Calculated properties

Calculations on a Ga atom (bonded to 4 O; 3.77 Å from the defect) at interstitial H (charge +1; as a hydroxyl; nearest metals In at 2.6 Å, In at 2.8 Å, In at 2.8 Å, Ga at 3.3 Å and In at 3.6 Å) in amorphous In-Ga-O with In:Ga = 2:1 with LAK on r2SCAN geometries (remark: such values missed their lab check; a learned potential made the glass) yield a quadrupole coupling C_Q of ⁷¹Ga of -18.5 MHz. Calculations on the reaction MoBr4(g) + 10/3 SiH3N(CH3)2(g) → MoSi2(s) + 4/3 SiBr3N(CH3)2(g) + 2 CH3NCH2(g) + 6 H2(g) with r2SCAN+rVV10//rev-vdW-DF2 (remark: this method missed its lab check, putting depositions too far uphill) yield an electronic reaction energy of -0.96 eV, a reaction free energy with each gas at 1 bar (200 °C) of -3.93 eV, a reaction free energy with each gas at 1 bar (300 °C) of -4.45 eV and a reaction free energy with each gas at 1 bar (400 °C) of -4.97 eV. With r2SCAN meta-GGA, we obtain for B on Si's site with added H near the interface of pseudomorphic Si0.75Ge0.25 on Si(001) (d$_{int}$ = 3.4 Å (in Si$_{0.75}$Ge$_{0.25}$, from interface #1)) (remark: one site in one model; not checked against measurements) a passivation reaction energy (negative if exothermic) exchanging atoms with H2 molecules (Fermi level at mid-gap of Si0.75Ge0.25) of 0.74 eV. With LAK on r2SCAN geometries, we obtain for an O atom (bonded to 1 In and 2 Ga; 2.68 Å from the defect) at an O vacancy holding one H (charge -1; as H on metal; the missing O was bonded to 3 In and 1 Ga; nearest metals Ga at 1.5 Å, In at 2.4 Å, In at 2.4 Å, In at 2.5 Å and Ga at 3.6 Å) in amorphous In-Ga-O with In:Ga = 1:1 (remark: such values missed their lab check; a learned potential made the glass; it may ionize in a larger cell; metals trap two of the electrons, and in HSE06 such forms are almost never as stable as charge +1) a quadrupole coupling C_Q of ¹⁷O of 4.53 MHz.